First-principles data

r2SCAN+rVV10 predicts that a rearranged configuration of clean monoclinic HfO2(001) after HBr adsorption at 11.4 molecules/nm² (1.05 nm² cell) (remark: a rebuilt layer, which a real surface needn't reach; from a provisional projection) has a mean ICOHP per H-O bond, added H with 1 O neighbors of -8.91 eV and a mean H-O bond order (ICOBI) for added H bonded to 1 O of 0.70.